DFT results

According to r2SCAN meta-GGA, Zn2InTaN4 [Pmn21, No. 31] (at a temperature of 600 K) has a frequency below which heat is carried in 100 nm grains (50%) of 84 cm-1 and a frequency below which heat is carried in 100 nm grains (90%) of 164 cm-1.
According to r2SCAN meta-GGA, BaMg2V2O8 [R-3, No. 148] (at a temperature of 600 K) has a frequency below which heat is carried in 100 nm grains (50%) of 118 cm-1 and a frequency below which heat is carried in 100 nm grains (90%) of 393 cm-1.
According to r2SCAN meta-GGA, K3ScSb2O6 [P-3m1, No. 164] (at a temperature of 300 K) has a frequency below which heat is carried in 100 nm grains (50%) of 71 cm-1 and a frequency below which heat is carried in 100 nm grains (90%) of 217 cm-1.
According to r2SCAN meta-GGA, NiCr5S8 [P2/m, No. 10] (at a temperature of 600 K) has a frequency below which heat is carried in 100 nm grains (50%) of 82 cm-1 and a frequency below which heat is carried in 100 nm grains (90%) of 184 cm-1.
At the r²SCAN+U level, NiFeTa4O12 [Cmmm] (at 600 K) shows a frequency below which heat is carried in 100 nm grains (50%) of 91 cm-1 and a frequency below which heat is carried in 100 nm grains (90%) of 323 cm-1.
According to r²SCAN+U, BiCoTeO6 [P-31c] (at 600 K) has a frequency below which heat is carried in 100 nm grains (50%) of 96 cm-1 and a frequency below which heat is carried in 100 nm grains (90%) of 328 cm-1.
According to r2SCAN meta-GGA, defect chalcopyrite CdGa2S4 [I-4] (at 600 K) has a frequency below which heat is carried in 100 nm grains (50%) of 47 cm-1 and a frequency below which heat is carried in 100 nm grains (90%) of 90 cm-1.
According to r²SCAN+rVV10, BaZnMnTe3 [Cmcm, No. 63] (at a temperature of 300 K) has a frequency below which heat is carried in 100 nm grains (50%) of 46 cm-1 and a frequency below which heat is carried in 100 nm grains (90%) of 91 cm-1.